Computed values

We ran r2SCAN on r2SCAN+rVV10 geometries on a free-standing (101)-oriented anatase TiO₂ film (I41/amd, 6 cation layers thick) (2×1 cell with bare faces: 1 Hf substituted for Ti, 39 Å² cell, dopants in the central layers) (remark: not checked against measurements) and found that its solution energy (taking up monoclinic HfO2 and giving off rutile TiO2) is 0.510 eV per Hf and its absolute difference in vacuum-level step between the doped and undoped films is 0.08 eV.